Computed values

| Crystal | Space group | Functional | Result |
|---|---|---|---|
| cesium-intercalated graphite (CsC<sub>8</sub>) | P6<sub>2</sub>22 | r²SCAN | absorption cross section per particle volume (C<sub>abs</sub>/V) for a small sphere immersed in water, 400 to 700 nm 27 μm²/μm³; absorption cross section per particle volume (C<sub>abs</sub>/V) for a small sphere immersed in water, 700 to 1350 nm 14 μm²/μm³ |
| ZrNi6Ga | P4/mmm | r²SCAN | elastic constant C<sub>11</sub> 276 GPa; elastic constant C<sub>12</sub> 142 GPa; elastic constant C<sub>13</sub> 167 GPa; elastic constant C<sub>33</sub> 255 GPa; elastic constant C<sub>44</sub> 122 GPa; elastic constant C<sub>66</sub> 99.1 GPa |
| trigonal K<sub>2</sub>Ga<sub>2</sub>Sb<sub>2</sub>O<sub>7</sub> | P-3m1 | r²SCAN | hole effective mass m<sub>h</sub>* in the (001) plane 6.8 m_e; hole effective mass along the c axis 1.2 m_e |
| Co2ZrSi | Cmcm | r²SCAN | Co 3d orbital occupancy per atom 7.8; Co 3d-band center vs. VBM (occupied states) -2.46 eV; Zr 4d orbital occupancy per atom 3.2; Zr 4d-band center vs. VBM (occupied states) -2.58 eV; Si 3p orbital occupancy per atom 3.1; Si 3p-band center vs. VBM (occupied states) -4.17 eV |
| Bi3(O2)(PO4)3 | C2 | r²SCAN | formation energy from the elements -1.87 eV per atom |
| triclinic C<sub>24</sub>H<sub>24</sub>B<sub>2</sub>O<sub>6</sub> | P-1 | r2SCAN+rVV10 | average Bader volume per C atom 9.8 Å3; average Bader volume per H atom 6.4 Å3; average Bader volume per B atom 2.4 Å3; average Bader volume per O atom 15.8 Å3 |
| orthorhombic Sc<sub>11</sub>Rh<sub>4</sub>Al<sub>9</sub> | Cmmm | r²SCAN | absorption cross section per particle volume (C<sub>abs</sub>/V) for a small sphere immersed in water, 400 to 700 nm 16 μm²/μm³; absorption cross section per particle volume (C<sub>abs</sub>/V) for a small sphere immersed in water, 700 to 1350 nm 5.4 μm²/μm³ |
| Rb2UB2O7 | C2/c | r²SCAN | boron electric field gradient (V<sub>zz</sub>) 2.99 ×10²¹ V/m²; (V<sub>xx</sub> − V<sub>yy</sub>)/V<sub>zz</sub> at the B site 0.32; abs(C<sub>Q</sub>) for B 2.93 MHz; max. NQR freq. (B) 1.49 MHz |